At the HSE06 (partly with r²SCAN force constants) + T-matrix and Boltzmann transport level, Au on the Zn site in wurtzite zinc(II) oxide (orientational average, Au in an off-center position, net defect charge -1, free-carrier scattering omitted) (remark: the same calculation in r2SCAN missed its lab check on dopants that give free carriers; the defect's scattering is probably a little low) shows a κ_L at 300 K with 1 × 10¹⁷ defects/cm³ of 54.0 W/m·K, a phononic thermal conductivity at 300 K with 1 × 10¹⁸ defects per cubic centimeter of 52.4 W/m·K, a lattice heat conductivity for 1 × 10¹⁹ defects per cubic centimeter at 300 K of 44.1 W/m·K, a k_ph (300 K, defect conc. 1e20 cm⁻³) of 25.8 W/m·K and a phonon heat conductivity for 1 × 10²¹ defects per cubic centimeter at 300 K of 9.21 W/m·K.
At the r²SCAN+rVV10//rev-vdW-DF2 level, AlHCl2 adsorbed on Mo(110) (remark: the same calculation in rev-vdW-DF2 missed its lab check on binding energies; some starts fell apart, so it may be short-lived) shows an adsorption Gibbs free energy ΔG_ads(T, p) at T = 200 °C and p = 10 Pa, harmonic approximation of -1.66 eV, an adsorption Gibbs free energy ΔG_ads(T, p) at T = 300 °C and p = 10 Pa, harmonic approximation of -1.41 eV and an adsorption Gibbs free energy ΔG_ads(T, p) at T = 400 °C and p = 10 Pa, harmonic approximation of -1.16 eV.
At the rev-vdW-DF2 level, the WO2(CH3)Cl adsorbate on W(110) (remark: some starts fell apart, so it may be short-lived) shows a shortest bond from adsorbate W to surface W of 2.59 Å, a smallest bond length between Cl of the adsorbate and W of the surface of 2.48 Å, a smallest bond length between O of the adsorbate and W of the surface of 1.93 Å, a d(W–C) in the adsorbate of 2.14 Å, a maximum C-H bond length within the adsorbate of 1.11 Å and a d(W–Cl) in the adsorbate of 2.60 Å.
According to a collision-limit estimate on PBE0-D3(BJ), the gas-phase reaction Ge(CH2Ph)Cl3 → GeCl3 + CH2Ph (remark: not checked against measurements) has an upper-limit estimate of log10(k_∞ / s⁻¹) at T = 200 °C of -9.5, an upper-limit estimate of log10(k_∞ / s⁻¹) at T = 300 °C of -4.4 and an upper-limit estimate of log10(k_∞ / s⁻¹) at T = 400 °C of -0.7.
According to TASK, a near-interface Si dangling bond (two Si neighbors and one O neighbor) in the HfO2/nitrided SiO2 gate stack on Si(001) (0.4 Å into the silicon from its upper (001) interface with SiO2 (interface 1)) (remark: one site in one model; the same calculation in HSE06 failed its lab check) has a (0/-1) charge transition level above the Si VBM of 0.94 eV.
At the r²SCAN on HSE06 geometries level, a Ga-on-N antisite defect in wurtzite gallium(III) nitride [P63mc] (charge +2, spin 1, about C3v symmetry, nucleus: N with 4 Ga at 1.92 to 1.95 Å, 6.41 Å from the atom with the most spin, mean of 6 alike) (remark: in a test radical the isotropic part was over 25% off the all-electron value) shows a ¹⁴N Fermi contact hyperfine constant of 1.08 MHz and a dipolar hyperfine coupling T of ¹⁴N (A∥ = A_iso + 2T) of 0.27 MHz.
According to LAK on r²SCAN geometries, an In atom (bonded to 4 O at 2.04 to 2.09 Å) in amorphous InGaZnO4 of low density (5.24 g/cm³) (defect-free, quenched sample 3) (remark: such values missed their lab check, which had only other elements; a learned potential made the glass) has an indium-115 quadrupolar coupling C_Q of 219 MHz.
According to HSE06-D3(BJ)//r²SCAN+rVV10, the reaction SiH2Cl2(g) → SiH2Cl* + Cl* (dissociative adsorption) at the two atoms of one dimer (bare Si and bare Si) on otherwise H-covered Si(001)-2×1, with one Ga atom just under the site (2.36 nm² cell) (remark: not checked against measurements) has a precursor-state adsorption energy before reaction (negative = bound) of -0.54 eV and a reaction energy from separated reactants to product of -1.76 eV.
At the transition-state theory on r²SCAN+rVV10 level, the reaction Ru(chd)(CO)3 → Ru(chd)(CO)2* + CO (Ru(chd)(CO)3 = tricarbonyl(1,3-cyclohexadiene)ruthenium) at a full inhibitor layer of acetic acid (bound by AcOH + OH* → C2H3O2* + H2O; 3.4 per nm²) on amorphous SiO2 with 4.1 OH/nm² (supercell area 1.45 nm², p_gas = 10 Pa) (remark: not checked against measurements; one patch of a glass that a learned potential made; the slab has a lower form; with estimated vibrations) shows a log10 of the site-normalized net reaction rate in s⁻¹ at 150 °C, with competing channels neglected of -12.9, a log10 of the site-normalized net reaction rate in s⁻¹ at 250 °C, with competing channels neglected of -10.5 and a log10 of the site-normalized net reaction rate in s⁻¹ at 350 °C, with competing channels neglected of -8.9.
According to RPBE, Ru_5/β-Mo2N(001) (bare surface) (no reaction with the surface) (remark: the same calculation in r2SCAN+rVV10 missed its lab check) has an energy of the heaped or upright form less the flat-lying form of -0.07 eV.
According to r²SCAN+rVV10, the reaction aniline → NHPh* + H* (by N-H scission) on bare Ir(111) (1.02 nm² cell) has a N–H separation at the saddle point for the bond that breaks of 1.53 Å, a lower bound on ν_imag of the transition state of 999 cm^-1 and a ΔZPE‡ relative to the separated reactants of -0.21 eV.
According to optB88-vdW//r²SCAN+rVV10, tetrakis(dimethylamido)hafnium adsorbed on a full inhibitor layer of acetic acid (bound by AcOH + OH* → C2H3O2* + H2O; 3.4 per nm²), less one molecule per cell, on W native oxide, modeled as a-WO3 with 4.1 OH/nm² (slab cell with a surface area of 1.46 nm²) (remark: not checked against measurements; one patch of a glass that a learned potential made) has a non-dissociative adsorption energy (negative if bound) of -1.70 eV.
According to RPBE//rev-vdW-DF2, CH3CH(CH2)NC(CH2)N* on Ni/Si-terminated NiSi(111) (remark: the same calculation in rev-vdW-DF2 missed its lab check) has an E_f [CH4(g)/NH3(g)/H2(g) reference] of 6.14 eV.
According to r²SCAN on r²SCAN+rVV10 geometries, a surface Hf atom (bonded to 6 O, and to N of the adsorbate; 1.5 Å below the adsorbate-free surface's top heavy atom; one of 2 alike) beside intact adsorbed SiH2(NHtBu)2 on hydroxylated (-111) surface of monoclinic HfO2 with 2.3 terminal and 2.3 bridging OH groups per nm² (at a coverage of 0.76/nm²) has a ground-state QTAIM charge of Hf of 2.64 e, an atoms-in-molecules (AIM) charge on Hf with the core vacancy present and its charge counted of 2.76 e and a range (max − min) of Hf 4f7/2 shifts over like atoms in the initial-state approximation of 0.28 eV.
According to DD-PBE0, hydrogen interstitial (H_i) in a-In-Ga-Zn-O with In:Ga:Zn = 1:1:4 (averaged over sites) (remark: a learned potential made the glass; not checked against measurements; in r2SCAN it would probably ionise first at some sites) has a lowest single-jump barrier, M–H → M′–H, charge -1 of 0.73 eV.
At the HSE06 on r²SCAN geometries level, a Zn atom (bonded to 4 O; to 5 O without the defect; 2.81 Å from the defect) at interstitial H (charge -1; as H on metal; nearest metals Ga at 1.7 Å, In at 2.1 Å, In at 2.4 Å, Zn at 2.8 Å and In at 3.0 Å) in amorphous multicomponent oxide with In, Ga and Zn cations in a mole ratio of 1:2:1 (remark: such values missed their lab check; a learned potential made the glass; usually not the lowest form at this charge; includes a lasting rearrangement of the glass) shows a zinc-67 quadrupolar coupling C_Q of 18.4 MHz.
At the r²SCAN+rVV10 level, one CO molecule in a-SiC:H (42 at.% H, Si40C44H60) (most stable site in a single supercell, center 2.84 Å from the nearest unperturbed host atom, shortest guest–host distance d(O–H) = 2.60 Å, static) (remark: the glass is a bond-switching model; for the intact gas, which may also react with the glass) shows a sum of the net Bader charges of the molecule's atoms of -0.02 e, a molecular bond length of 1.138 Å, a max. atomic displ. (host atoms) of 0.05 Å and a glass-network distortion energy ΔE_dist of 0.00 eV.
According to PBE0-D3(BJ)/SMD//B3LYP-D4, the attack of HF(aq) that breaks the Si–N bond of Si(NH2)2F-NHSiH3 (a cluster representing silicon nitride) (with 6 extra explicit water molecules and 1 M etchant, via an associative route) (remark: this method missed its lab check) has a Gibbs free energy of association of the separated reactants into the reactant complex at 25 °C of 10.6 kJ/mol, a Gibbs free energy change at 25 °C from the separated reactants to transition state 1 (Si-F bond-forming step) of 27.4 kJ/mol, a Gibbs free energy at 25 °C of adduct intermediate Int1 referenced to the infinitely separated reactants of -34.9 kJ/mol, a ΔG‡(TS2) with respect to the separated reactants for Si–O bond formation at 25 °C of 18.5 kJ/mol, a free energy of intermediate 2 (an adduct) with respect to the isolated reactants at 25 °C of 3.3 kJ/mol and a ΔG(separated reactants → adduct IM3) at 25 °C of -15.9 kJ/mol.
At the HSE06 hybrid DFT level, Sr/Zr co-substituted wurtzite GaN with cation-site fractions of 4.17% Sr and 4.17% Zr (stress-free, Ga44Sr2Zr2N48 SQS supercell, one configuration) (remark: not checked against measurements) shows an a-axis lattice constant of 3.236 Å and a unit-cell parameter c of 5.221 Å.
According to r2SCAN meta-GGA, As on the Li site in ferroelectric LN [R3c] has a Bader charge of the As atom in charge state +4 of 2.88 e and a Bader charge of the As atom in charge state +2 of 1.84 e.
At the ωB97M-V//ωB97X-D3(BJ) level, the gas-phase dissociative ionization e⁻ + SiF2(OiPr) → SiF2⁺ + OiPr + 2 e⁻ (remark: not checked against measurements) shows a thermochemical threshold at 0 K of 13.50 eV.
According to PBE0-D3(BJ)/SMD//B3LYP-D4, acid hydrolysis of the Si–N bond of Si(OH)2-NH in the Si(OH)2NH(SiH2NH)2 ring (silicon nitride cluster model) with H3O⁺ in aqueous solution (with 3 extra explicit water molecules and 1 M etchant, via an associative route) (remark: this method missed its lab check; ωB97M-V's Si-N barriers are far below those from measured etch rates) has a ΔG‡(25 °C, largest rise from reactants or any earlier minimum) of 40.9 kJ/mol and a log10 k (Eyring, per bond, k in s⁻¹, 25 °C, 1 M etchant) of 5.6.
According to HSE06 on r²SCAN+rVV10 geometries, wurtzite Al0.75Sc0.25N with La on 8.33% of the cation sites ((0001) film at -3% biaxial strain, one quasi-random Al32Sc12La4N48 cell, uniform polarization reversal through the layered hexagonal structure) has a computed E_gap (at the transition state) of 2.62 eV.
At the ωB97X-D3(BJ) level, the transition state for the gas-phase silylation reaction SiCl4 + SiH4 → SiH3SiCl3 + HCl (on the singlet surface) shows an interatomic distance R(Si-Cl) of the cleaving bond of 2.53 Å, a bond order (Mayer) of the Si–Cl bond undergoing cleavage of 0.55, an interatomic distance R(H-Si) of the cleaving bond of 1.76 Å, a bond order (Mayer) of the H–Si bond undergoing cleavage of 0.32, a forming-bond distance r(Si–Si) of 2.59 Å and a Mayer bond-order index for the developing Si-Si bond of 0.53.